DFT results

Crystal, System, Method, Remark, Log10 of the rate constant of desorption of the gaseous product in s⁻¹ (250 °C)
amorphous HfO2 with 6.7 OH per nm², "reaction C6H6N* + H2O → aniline + OH* at a full inhibitor layer of aniline (bound by aniline + OH* → C6H6N* + H2O; 4.2 per nm²), 1.19 nm² cell, gas at 10 Pa", transition-state theory on ωB97M-V//r2SCAN+rVV10, r2SCAN+rVV10 missed its lab check on layers' densities and losses; one patch of a glass that a learned potential made, 13.0
a-SiO2 slab with 4.1 surface OH per nm², "reaction O-H* + Ru(EtCp)2 → O-Ru(EtCp)* + EtCpH (Ru(EtCp)2 = bis(ethylcyclopentadienyl)ruthenium) at a full inhibitor layer of butyl(dimethylamino)dimethylsilane (bound by SiMe2(nBu)(NMe2) + H* → SiC6H15* + C2H7N; 2.1 per nm²), 1.45 nm² cell, gas at 10 Pa", transition-state theory on optB88-vdW//r2SCAN+rVV10, not checked against measurements; one patch of a glass that a learned potential made; the separated products may be too high; the slab has a lower form; with estimated vibrations, 11.8